Crystal; Space group; System; Theory; Result
orthorhombic NiCu3(001); Pmmn; film 12.9 angstroms in thickness; r2SCAN+rVV10; surface energy σ 2.0 J/m2
TiBi2; -; (101) thin film, thickness of about 9 Å, with substitution of the outermost Bi by Pb; GGA-PBEsol; workfunction 4.0 eV